First-principles data

## β-Si3N4, Sn_Si center, charge -1, spin 1/2, about Cs symmetry, nucleus: N with 3 Si at 1.74 to 1.77 Å, 3.03 Å from the atom with the most spin
HSE06 results
remark: this charge is never the stable one
principal ¹⁴N hyperfine value (smallest in size): 2.48 MHz
principal ¹⁴N hyperfine value (middle in size): 2.50 MHz
principal ¹⁴N hyperfine value (largest in size): 5.97 MHz
core-polarization part of the isotropic ¹⁴N hyperfine coupling: -0.93 MHz

## alpha-GaN, V_N center, charge 0, spin 1/2, about Cs symmetry, nucleus: N with 4 Ga at 1.94 to 1.95 Å, 3.82 Å from the atom with the most spin, mean of 2 alike
HSE06 results
principal ¹⁴N hyperfine value (smallest in size): 19.2 MHz
principal ¹⁴N hyperfine value (middle in size): 19.3 MHz
principal ¹⁴N hyperfine value (largest in size): 24.3 MHz
core-polarization part of the isotropic ¹⁴N hyperfine coupling: -1.29 MHz